Computed values

Formula & System & Theory & Remark & Result \\
\hline
La2Si2O7 with an amorphous structure & one He atom, at one cell's bottleneck, in a ring of 3 La, 2 Si and 5 O atoms, centred 1.85 Å from the nearest atom of the undisturbed glass, closest contact He to O 2.20 Å & r2SCAN on r2SCAN+rVV10 geometries & not checked against measurements; a learned potential made the glass & permeation activation energy E_P (maximum along the most favorable pathway through the glass, measured from the free gas) 0.63 eV; E_a for diffusion (highest transition state on the easiest route through the glass vs. the most stable site) 0.55 eV \\
MgAl2O4 with an amorphous structure & one He atom & r2SCAN on r2SCAN+rVV10 geometries & not checked against measurements; a learned potential made the glass & permeation energy barrier ΔE_perm (top of the easiest pathway through the glass, with the free gas as zero), median value for 5 cells 1.60 eV; activation energy for diffusion, from the most stable site to the top of the easiest path through the glass (median of 5 cells) 1.27 eV \\
GeO2 with an amorphous structure & one Ar atom & r2SCAN+rVV10 & not checked against measurements; a learned potential made the glass & permeation energy barrier ΔE_perm (top of the easiest pathway through the glass, with the free gas as zero), median value for 5 cells 0.94 eV; zero-point-corrected permeation barrier (maximum along the most favorable pathway through the glass, referenced to the isolated gas-phase species, median of 5 simulation cells) 0.96 eV; activation energy for diffusion, from the most stable site to the top of the easiest path through the glass (median of 5 cells) 1.20 eV; median ZPE-corrected diffusion barrier over 5 cells, from the most stable site to the highest point of the easiest path through the amorphous network 1.22 eV \\
TiSi2O6 with an amorphous structure & one HCl molecule, at one cell's bottleneck, in a ring of 2 Ti, 4 Si and 6 O atoms, centred 1.8 Å from the nearest atom of the undisturbed glass, closest contact H to O 2.14 Å & PBE0-D3(BJ) on r2SCAN+rVV10 geometries & not checked against measurements; a learned potential made the glass; for the intact gas, which may also react with the glass & permeation activation energy E_P (maximum along the most favorable pathway through the glass, measured from the free gas) 1.47 eV \\